Simulation summary

Within a mean-field microkinetic model on optB88-vdW//rev-vdW-DF2 (worse than guessing on published processes), thermal ALD of iridium films on Ir(111) from Ir(CH2CHCH2)(CO)3, with H2O2 as the second reactant (doses: 10 Pa for 2 s then 100 Pa for 10 s, with 5 s purges) (remark: this model missed its lab check; the model has no sink for the precursor's carbon, so any that stays limits growth; unlimited, CVD-like growth from an endless supply of gas, with solid C favoured) is found to have a net Ir growth per cycle (300 °C) of 29 atoms/nm².